Calculated properties

Calculations on CoSeO4·H2O (space group C2/c, #15) with r2SCAN+U yield a bulk modulus divided by modulus of rigidity of 2.29, a v_l of 4.75 km/s, a shear-wave speed c_s of 2.50 km/s, a v_m of 2.79 km/s, a θ_Debye of 377 K and a κ_L,min of 1.1 W m⁻¹ K⁻¹.
Calculations on Mg2Zr3Au3 (space group P63/mcm, #193) with DFT (r2SCAN) (remark: metallic, and in good metals electrons carry most of the heat) yield a bulk modulus divided by modulus of rigidity of 2.23, a v_l of 4.28 km/s, a shear-wave speed c_s of 2.27 km/s, a v_m of 2.54 km/s, a θ_Debye of 279 K and a κ_L,min of 0.67 W m⁻¹ K⁻¹.
With r2SCAN+rVV10, we obtain for K3GdAs2S8 (space group C2/c, #15) a bulk modulus divided by modulus of rigidity of 1.80, a v_l of 3.35 km/s, a shear-wave speed c_s of 1.89 km/s, a v_m of 2.10 km/s, a θ_Debye of 209 K and a κ_L,min of 0.44 W m⁻¹ K⁻¹.
Calculations on Rh4Zn3Al (space group P4/mmm, #123) with DFT (r2SCAN) (remark: metallic, and in good metals electrons carry most of the heat) yield a bulk modulus divided by modulus of rigidity of 2.10, a v_l of 5.76 km/s, a shear-wave speed c_s of 3.10 km/s, a v_m of 3.47 km/s, a θ_Debye of 436 K and a κ_L,min of 1.2 W m⁻¹ K⁻¹.
Calculations on C2H6KN4O4P (space group Fdd2, #43) with r2SCAN+rVV10 yield a bulk modulus divided by modulus of rigidity of 2.20, a v_l of 5.00 km/s, a shear-wave speed c_s of 2.66 km/s, a v_m of 2.97 km/s, a θ_Debye of 414 K and a κ_L,min of 1.3 W m⁻¹ K⁻¹.
Calculations on TlTa3O6(SeO3)2 (space group P-3m1, #164) with DFT (r2SCAN) yield a bulk modulus divided by modulus of rigidity of 2.40, a v_l of 3.85 km/s, a shear-wave speed c_s of 1.99 km/s, a v_m of 2.23 km/s, a θ_Debye of 269 K and a κ_L,min of 0.71 W m⁻¹ K⁻¹.
With r2SCAN+U, we obtain for Ba2LaMoO6 (space group C2/m, #12) a bulk modulus divided by modulus of rigidity of 3.09, a v_l of 5.40 km/s, a shear-wave speed c_s of 2.57 km/s, a v_m of 2.89 km/s, a θ_Debye of 341 K and a κ_L,min of 0.92 W m⁻¹ K⁻¹.
Calculations on Sc6RhZn5 (space group Cmmm, #65) with DFT (r2SCAN) (remark: metallic, and in good metals electrons carry most of the heat) yield a bulk modulus divided by modulus of rigidity of 1.80, a v_l of 5.43 km/s, a shear-wave speed c_s of 3.07 km/s, a v_m of 3.41 km/s, a θ_Debye of 387 K and a κ_L,min of 0.93 W m⁻¹ K⁻¹.